First-principles data

niobium disulfide (NbS$_2$), free-standing 2D crystal, 180°-twisted bilayer, S-on-Nb stacking | PBE+D3(BJ) | density of states within about 0.2 eV of the Fermi energy: 0.851 states/eV per atom | binding energy per unit area between the two layers: 0.509 J/m2
chromium diselenide (CrSe$_2$), free-standing 2D crystal | rVV10 | density of states within about 0.2 eV of the Fermi energy: 0.807 states/eV per atom | electron spin polarization in an energy window around E$_F$: 84.80 % | highest spin magnetic moment among all atomic sites: 2.353 μB
HfSTe, free-standing 2D crystal, 180°-twisted bilayer, S-on-Hf stacking | PBE+D3(BJ) | density of states within about 0.2 eV of the Fermi energy: 0.302 states/eV per atom | binding energy per unit area between the two layers: 0.407 J/m2
PtClBr, free-standing 2D crystal | PW91 | density of states within about 0.2 eV of the Fermi energy: 2.100 states/eV per atom
tin ditelluride (SnTe$_2$), free-standing 2D crystal, two stacked monolayers, same orientation, tellurium above deeper-lying tellurium | PBE+D3(BJ) (remark: doubtful) | density of states within about 0.2 eV of the Fermi energy: 0.508 states/eV per atom
NbSeTe, free-standing 2D crystal, 180°-twisted bilayer, Se-on-Te stacking | PBE+D3(BJ) | density of states within about 0.2 eV of the Fermi energy: 1.031 states/eV per atom | binding energy per unit area between the two layers: 0.410 J/m2
HfSeTe, sheet | PBE | density of states within about 0.2 eV of the Fermi energy: 0.203 states/eV per atom
CrPI, free-standing 2D crystal, parallel-stacked bilayer, P on top of Cr | rSCAN | density of states within about 0.2 eV of the Fermi energy: 0.443 states/eV per atom | electron spin polarization in an energy window around E$_F$: 99.89 % | highest spin magnetic moment among all atomic sites: 2.607 μB